First-principles data

According to transition-state theory on rev-vdW-DF2//r2SCAN+rVV10 (no better than guessing on published processes), the initial uptake of (cyclopentadienyl)tris(dimethylamido)hafnium after the inhibitor benzotriazole (100 Pa; a full layer wherever it stays) on bare W(110) vs. a-SiO₂ (4.1 OH/nm²) (precursor partial pressure 10 Pa) (remark: this method missed its lab check on sticking probabilities; first steps on ideal surfaces, not a film's selectivity; one patch of a glass that a learned potential made; the slab has a lower form; this approach missed its lab check on selectivity; uptake on SiO2 is rough; uptake on W(110) is rough) has a log10[uptake rate on W(110) / uptake rate on SiO₂] at 150 °C of -7.6, a log10[uptake rate on W(110) / uptake rate on SiO₂] at 250 °C of -6.8 and a log10[uptake rate on W(110) / uptake rate on SiO₂] at 350 °C of -6.4.